At the HSE06 level, SbB3N4 [Cm] (on the lattice of AlB3N4) shows a theoretical minimum direct band gap of 1.649 eV and a hole effective mass m_h* harmonically averaged over directions of 0.920 m0. At the EAM (force field) level, NiAu2 [Cmcm] shows a V/N of 15 Å3/atom. According to PET-OMat-S (machine-learned potential), HfIrSb [P4/nmm] has a V/N of 22 Å3/atom. According to PET-OMAD-S (machine-learned potential), NaAlSiS4 [I-4] has a c44 of 11.71 GPa, a Hill-averaged Poisson ratio of 0.336, a speed of sound (longitudinal, polycrystalline) of 4.459 km/s, an aggregate shear-wave velocity V_S of 2.217 km/s and an elastic Debye temperature θ_D of 259.4 K. At the HSE06 level, KRbCd2Ru2Cl12 [C2] shows a magnetization M of 0.1 Bohr magnetons per atom. At the optB86b-vdW level, MgHgTe2 [Amm2] shows a conduction-band effective mass of 0.04 m0. At the SevenNet-0 (machine-learned potential) level, Y2ZnSi [P4/mmm] shows a c44 of 24.23 GPa, a Hill-averaged Poisson ratio of 0.379, a speed of sound (longitudinal, polycrystalline) of 4.259 km/s, an aggregate shear-wave velocity V_S of 1.879 km/s and an elastic Debye temperature θ_D of 225.5 K. According to PBEsol, CaTiP2O8 [C2/m] (+3.6% biaxial strain in the (100) plane, other dimensions held) has a theoretical minimum direct band gap of 2.297 eV. At the r²SCAN+D3(BJ) level, ScSF [Pmmn] shows a conduction-band effective mass of 2.10 m0. At the r²SCAN level, Hf2Rh6C [Fm-3m] shows a Hill-averaged Poisson ratio of 0.307, a speed of sound (longitudinal, polycrystalline) of 5.554 km/s, an aggregate shear-wave velocity V_S of 2.929 km/s and an elastic Debye temperature θ_D of 403.9 K. At the PBEsol level, CsRbCdNiF6 [F-43m] (spins alternating (111) planes) shows a V/N of 15 Å3/atom. According to PBEsol, Mo2NbW5 [Cmmm] has a density of electronic states g(E) within roughly 0.4 eV on either side of the Fermi level of 0.483 states/eV per atom, a polycrystalline shear modulus in the Voigt-Reuss-Hill approximation of 144.6 GPa, a Young's modulus (Voigt–Reuss–Hill average) of 372.9 GPa, a Hill-averaged Poisson ratio of 0.289, a speed of sound (longitudinal, polycrystalline) of 5.552 km/s and an aggregate shear-wave velocity V_S of 3.023 km/s. According to HSE06, K2NaUF6 [Fm-3m] (remark: doubtful) has a theoretical E_gap of 0.0 eV. According to r²SCAN, Al4N2AsSb [Pmm2] (+2% biaxial strain in the (100) plane) (remark: doubtful: the k-mesh, or the interpolation on it, may be too coarse) has a V/N of 17 Å3/atom. At the LDA level, Ga2SbAs [Imm2] (remark: doubtful: it includes the strain energy of another functional's geometry) shows an E − E(Cmmm ordering) of 15.04 meV per atom. At the mTASK level, ScSeTe [P-1] shows a conduction-band effective mass of 0.48 m0.